DFT results

1. half-Heusler HfIrSb, yttrium atom occupying a hafnium lattice site, site fraction 1/16: PET-OMat-S (machine-learned potential) substitution energy -0.2 eV
2. MgCd2Te3 (P3m1): r2SCAN meta-GGA calculated widest gap near the Fermi level 1.537 eV, calculated gap between filled and empty levels 1.537 eV
3. MgYRh2SnSi (C2/m): r2SCAN meta-GGA volume 18 Å³/atom
4. Ba2CuAgAs2 (Amm2): HSE06 hybrid DFT calculated band gap 0.5 eV
5. Li2TeI6, neutral lithium-on-tellurium antisite in a sheet, 63-atom supercell, referenced to the pure elements: mBEEF (remark: doubtful: it includes the strain energy of another functional's geometry) defect formation energy 0.9 eV
6. La2PTe (R3m), (11-20)-oriented surface, 17.0-Å-thick slab: HSE06 hybrid DFT density of states within about 0.2 eV of the Fermi level 0.456 states/eV per atom
7. Ni6Zn2N, (111)-oriented film, thickness t ≈ 12 Å (ordered-cell indices), Cu substitution at the outermost Ni sites: PBEsol+DMFT largest lasting moment of a d shell in the paramagnet 0.104 μB, largest instantaneous moment of a d shell 1.008 μB, mass enhancement of the quasiparticles 1.415
8. MgAuF5 (P-1), neutral gold-site vacancy, 28-atom supercell, referenced to the pure elements: HSE06 hybrid DFT (remark: doubtful: it includes the strain energy of another functional's geometry) defect formation energy 7.1 eV
9. MgRhSb (F-43m): DFT (PBEsol) (remark: without LO-TO splitting) top optical phonon 249 cm-1
10. La2NBi (P4/nmm), (100)-oriented surface, 4.8-Å-thick slab: r2SCAN+SOC (remark: doubtful: it includes the strain energy of another functional's geometry) surface energy 0.7 J/m2
11. Co3Ni5Cu2 (P3m1): HSE12s density of states within about 0.4 eV of the Fermi level 0.344 states/eV per atom, spin polarisation near the Fermi level -31.75 %, largest spin moment on one atom 2.269 μB
12. Ba2SH2 (P-3m1): PET-MAD-S 1.6 (machine-learned potential) volume 26 Å³/atom
13. CdSn3Se4 (P4/mmm): optPBE-vdW (remark: doubtful: it includes the strain energy of another functional's geometry) energy of formation -0.5 eV/atom
14. Co4Pd (R-3m), (10-11) surface, 4.4 Å film: optB88-vdW (remark: doubtful: it includes the strain energy of another functional's geometry) surface energy 2.5 J/m2
15. Ca2Mg3Y (P4/mmm), (110)-oriented surface, 8.1-Å-thick slab: DFT (PBEsol) density of states within about 0.2 eV of the Fermi level 1.237 states/eV per atom
16. Ti2Ta2Zn (Fmmm), (010) surface, 6.5 Å film: r2SCAN meta-GGA surface energy 2.1 J/m2